| crystal | system | theory | remark | result |
|---|---|---|---|---|
| clean (110) facet of W | reaction MoCl5 → MoCl4* + Cl* at a full inhibitor layer of octylphosphonic acid (bound by OctPO3H2 → PC8H18O3* + ½ H2; 5.4 per nm²), less one molecule per cell,, simulation cell cross-section 1.48 nm² | optB88-vdW//r²SCAN+rVV10 | not checked against measurements; an inhibitor lifts off the surface, over an unknown barrier; from a constrained structure, not a true saddle; includes a rearrangement of the surface; other bonds change too; the inhibitors move aside, over an unknown barrier; the reference layer relaxed to a lower form; the top may be a constrained point on the way into the layer; the top may be too high | E<sub>TS</sub> relative to the separated reactants -0.13 eV; ΔE‡ shift of the TS level by the inhibitor (inhibited − uninhibited, best site on each) 5.86 eV |
| clean (0001) facet of Ru | reaction CCTBA → C12H9Co2O6* + H* (by C-H scission; CCTBA = dicobalt hexacarbonyl tert-butylacetylene) at a full inhibitor layer of aniline (bound by aniline → C6H6N* + ½ H2; 1.9 per nm²), simulation cell cross-section 1.57 nm² | rev-vdW-DF2//r²SCAN+rVV10 | not checked against measurements; other bonds change too; the inhibitors move aside, over an unknown barrier; the top may be a constrained point on the way into the layer | E<sub>TS</sub> relative to the separated reactants -0.51 eV; ΔE‡ shift of the TS level by the inhibitor (inhibited − uninhibited, best site on each) 5.60 eV |
| clean (110) facet of Mo | reaction MoO2Cl2 → MoO2Cl2* (between the inhibitors) at a full inhibitor layer of butanethiol (bound by BuSH → C4H9S* + ½ H2; 5.9 per nm²), less one molecule per cell,, simulation cell cross-section 1.54 nm² | optB88-vdW//r²SCAN+rVV10 | not checked against measurements; the adsorbed precursor is ionized, so this holds only at about one per cell; the top may be a constrained point on the way into the layer | energy barrier with respect to the adsorbed state 0.28 eV |
| amorphous SiO<sub>2</sub> film surface with an areal OH density of 4.1/nm² | reaction AlHMe2 → AlC2H6* + H* (AlHMe2 = hydridodimethylaluminium) at a full inhibitor layer of (dimethylamino)trimethylsilane (bound by SiMe3(NMe2) + H* → SiC3H9* + C2H7N; 2.8 per nm²), simulation cell cross-section 1.45 nm² | ωB97M-V//r²SCAN+rVV10 | not checked against measurements; one patch of a glass that a learned potential made; the slab has a lower form | E<sub>TS</sub> relative to the separated reactants -0.23 eV; energy barrier with respect to the adsorbed state 0.69 eV; ΔE‡ shift of the TS level by the inhibitor (inhibited − uninhibited, best site on each) -0.07 eV; reaction energy to the adsorbed products, relative to the separated reactants -2.33 eV |
| clean (100)-oriented TiN surface | reaction [C4H9S]* + MoO2Br2 → Br* + [C4H9S]MoO2Br* at a full inhibitor layer of butanethiol (bound by BuSH → C4H9S* + ½ H2; 5.6 per nm²), less one molecule per cell,, lateral cell area 1.78 nm², under 10 Pa of gas | transition-state theory on r²SCAN+rVV10 | not checked against measurements; a higher saddle may lie on the way; from a constrained structure, not a true saddle; in the adsorbed product the ligand only bridges to the surface; its electronic state is in doubt; other bonds change too; the product can fall back, so it assumes a further step that takes 1 s; the reference layer relaxed to a lower form; the top is only an upper limit; the top may be a constrained point on the way into the layer; the top of the way in, as none of the reaction's own was located; with estimated vibrations | log10(net TOF / s⁻¹) at 250 °C, without competing reactions -0.3; log10(net TOF / s⁻¹) at 400 °C, without competing reactions -0.7 |
| amorphous InGaZnO<sub>4</sub> film surface with an areal OH density of 6.9/nm² | reaction O-H* + Ru(PhEt)(Et-chd) → O-Ru(Et-chd)(PhEt·H)* (Ru(PhEt)(Et-chd) = (1-ethyl-1,4-cyclohexadiene)(ethylbenzene)ruthenium), simulation cell cross-section 1.16 nm² | rev-vdW-DF2//r²SCAN+rVV10 | not checked against measurements; one patch of a glass that a learned potential made; the slab has a lower form | reaction energy to the adsorbed products, relative to the separated reactants -0.34 eV |
| amorphous HfO<sub>2</sub> film surface with an areal OH density of 6.7/nm² | 1-octanethiol adsorbed, simulation cell cross-section 2.39 nm² | transition-state theory on ωB97M-V//r²SCAN+rVV10 | not checked against measurements; one patch of a glass that a learned potential made | Arrhenius desorption activation energy of the intact molecule at 250 °C 1.55 eV; base-10 logarithm of the rate constant for desorption of the intact molecule in s⁻¹ at 150 °C 1.1; base-10 logarithm of the rate constant for desorption of the intact molecule in s⁻¹ at 250 °C 4.6; base-10 logarithm of the rate constant for desorption of the intact molecule in s⁻¹ at 350 °C 7.0; base-10 logarithm of the rate constant for desorption of the intact molecule in s⁻¹ at 450 °C 8.7 |
| bare Cu(111) | bis(cyclopentadienyl)dimethylhafnium adsorbed on a full inhibitor layer of acetylacetone (enol) (bound by Hacac → C5H7O2* + ½ H2; 2.7 per nm²), less one molecule per cell,, 1.48 nm² cell | rev-vdW-DF2//r²SCAN+rVV10 | not checked against measurements | molecular adsorption energy, E(surface + molecule) − E(surface) − E(molecule) -0.82 eV |
| amorphous Al<sub>2</sub>O<sub>3</sub> film surface with an areal OH density of 7.2/nm² | reaction [C6H5N]H* + InCp → [C6H5N]In* + CpH (InCp = (cyclopentadienyl)indium) at a full inhibitor layer of aniline (bound by aniline + OH* → C6H6N* + H2O; 4.5 per nm²), less one molecule per cell,, simulation cell cross-section 1.11 nm² | rev-vdW-DF2//r²SCAN+rVV10 | not checked against measurements; one patch of a glass that a learned potential made; the slab has a lower form | E<sub>TS</sub> relative to the separated reactants 1.00 eV; energy barrier with respect to the adsorbed state 1.39 eV; reaction energy to the adsorbed products, relative to the separated reactants 0.43 eV; ΔE, separated reactants → separated products 0.87 eV |
| amorphous MoO<sub>3</sub>, OH coverage 4.1 nm⁻² (native MoOx model) | reaction O-H* + MoO2Cl2 → O-MoO2Cl* + HCl at a full inhibitor layer of acetic acid (bound by AcOH + OH* → C2H3O2* + H2O; 4.1 per nm²), less one molecule per cell,, simulation cell cross-section 1.46 nm² | optB88-vdW//r²SCAN+rVV10 | not checked against measurements; a structure isn't fully relaxed; one patch of a glass that a learned potential made; the reference layer relaxed to a lower form | ΔE, separated reactants → separated products -0.15 eV |
| bare cubic TaN(100), distorted versus methylated amorphous SiO2 (a model of SiOCH), with 2.8 Si-CH3 and 1.4 OH per nm² | initial uptake of bis(ethylcyclopentadienyl)ruthenium with no inhibitor, precursor at 10 Pa | transition-state theory on r²SCAN+rVV10 (no better than guessing on published processes) | this method missed its lab check on sticking probabilities; first steps on ideal surfaces, not a film's selectivity; one patch of a glass that a learned potential made; the limits are for a further step that takes 1 s or no time; the slab may have a lower form; this approach missed its lab check on selectivity; uptake on SiOCH may be too high; uptake on TaN(100) may be too high | lower bound of log10 of the TaN(100)-to-SiOCH uptake-rate ratio at 150 °C 16.7; upper limit of the base-10 logarithm of the uptake rate on TaN(100) relative to SiOCH at 150 °C 20.6 |
| Si(100)-(2×1), with one H on each dimer atom, carrying the product of MoOF4 → MoOF4* (with new covalent bonds, with further changes of bonds) | H2 adsorbed, lateral cell area 1.18 nm², under 10 Pa of gas | transition-state theory on r²SCAN+rVV10 | not checked against measurements; the precursor's own reaction is doubtful | log10 of the equilibrium fractional coverage by the intact molecule at 250 °C, ignoring reactions -8.5 |
| wurtzite-type CoO(0001) surface with a bridging OH coverage of 5.7 nm⁻² (model of the native oxide of Co) | reaction Ru(acac)2(CO)2 → Ru(acac)(CO)2* + acac* (Ru(acac)2(CO)2 = bis(acetylacetonato)dicarbonylruthenium), simulation cell cross-section 1.40 nm² | rev-vdW-DF2//r²SCAN+rVV10 | r2SCAN+rVV10 missed its lab check on barriers; a lower path may exist; a lower, reacted state exists; this method nearly closes the oxide's gap | energy barrier with respect to the adsorbed state 1.29 eV |
| bare Si0.5Ge0.5(100), with buckled dimers (p(2×2)) | reaction Si3H8 → SiH2(SiH3)* + SiH3*, 1.22 nm² cell, gas at 10 Pa | transition-state theory on HSE06-D3(BJ)//r²SCAN+rVV10 | r2SCAN+rVV10 missed its lab check on sticking probabilities; a higher saddle may lie on the way; a lower path may exist; an unconfirmed saddle; one random arrangement of the alloy; with estimated vibrations | decadic logarithm of the rate coefficient in s⁻¹ for reaction out of the adsorbed state at 250 °C 9.0 |
| hydroxylated monoclinic ZrO2(-111), with 4.5 bridging OH per nm², carrying the product of Ru(chd)(CO)3 → Ru(chd)(CO)2* + CO | reaction Ru(chd)(CO)2* + H2 → RuH(CO)2(chd·H)*, 1.33 nm² cell | HSE06-D3(BJ)//r²SCAN+rVV10 | not checked against measurements; other bonds change too; the path runs on past a lower product; the reference surface relaxed to a lower form | reaction energy to the adsorbed products, relative to the separated reactants 0.53 eV |
| a-Si<sub>3</sub>N<sub>4</sub> with an areal density of 4.3 per nm² for NH<sub>2</sub> and 4.3 per nm² for NH | bis(N,N'-diisopropylacetamidinato)manganese adsorbed, simulation cell cross-section 2.33 nm² | transition-state theory on optB88-vdW//r²SCAN+rVV10 | not checked against measurements; one patch of a glass that a learned potential made; the adsorbed molecule has a nearly broken bond; the slab has a lower form | Arrhenius desorption activation energy of the intact molecule at 250 °C 1.36 eV; base-10 logarithm of the rate constant for desorption of the intact molecule in s⁻¹ at 150 °C 5.4; base-10 logarithm of the rate constant for desorption of the intact molecule in s⁻¹ at 250 °C 8.5; base-10 logarithm of the rate constant for desorption of the intact molecule in s⁻¹ at 350 °C 10.6; base-10 logarithm of the rate constant for desorption of the intact molecule in s⁻¹ at 450 °C 12.1 |
| amorphous WO3 with 4.1 OH per nm² (a model of tungsten's native oxide), carrying the product of O-H* + MoO2Br2 → O-MoO2Br* + HBr | reaction MoO2Br* + H2 → (MoO2Br·H2)* (with its H-H bond parted), 1.46 nm² cell | rev-vdW-DF2//r²SCAN+rVV10 | not checked against measurements; a spin crossing wasn't calculated; one patch of a glass that a learned potential made; the path was followed in a higher electronic state | energy barrier with respect to the adsorbed state 1.75 eV; E<sub>TS</sub> relative to the separated reactants 1.64 eV |